First-principles data

Q: What does PET-OMAD-S (machine-learned potential) give for SbGaS2Te [Imm2]?
A: The formation energy from the elements is -0.17 eV atom⁻¹.

Task: estimate the mBJ result for Sc2InAlN4 [I-4m2] (-0.8% biaxial strain in the (100) plane).
Answer: calculated min. direct gap 2.552 eV

Task: estimate the MACE-MPA-0+D3(BJ) (machine-learned potential) result for tetragonal Zr3TiO8 [P-4m2, tetragonal].
Answer: formation energy from the elements -3.40 eV atom⁻¹

Task: estimate the PET-OMAD-S (machine-learned potential) result for monoclinic Au2PdIn3Sn6 [Cm, monoclinic].
Answer: atomic volume 24.8 A^3/atom